Calculated properties

Calculations on an O atom (bonded to 3 In and 1 Zn; 3.36 Å from the defect) at an O vacancy holding one H (charge +1; as H on metal; the missing O was bonded to 1 In, 1 Ga and 2 Zn; nearest metals Ga at 1.9 Å, Zn at 2.1 Å, Zn at 2.5 Å, In at 2.6 Å and Ga at 3.5 Å) in a-InGaZnO$_{4}$ (cooling rate 3 K/ps) with LAK on r²SCAN geometries (remark: such values missed their lab check; a learned potential made the glass; the sign means little, as η is near 1) yield a C_Q(¹⁷O) of -1.93 MHz.